We ran HSE06 hybrid DFT on interstitial oxygen near the interface of SiO2 with Si0.75Ge0.25(001) pseudomorphically strained to Si (0.8 Å into the Si0.75Ge0.25 from interface 2, bonded to 2 Si at charge 0, bonded to 2 Si at charge -2) (remark: one site in one model; a metastable level; its rebonding leaves an atom further out short of a bond; this method missed its lab check) and found that its transition level above valence band of Si0.75Ge0.25 (-1/-2) is 0.42 eV, its transition level below conduction band of Si0.75Ge0.25 (-1/-2) is 0.50 eV, its transition level above valence band of amorphous SiO2 (-1/-2) is 4.80 eV and its transition level below conduction band of amorphous SiO2 (-1/-2) is 2.67 eV.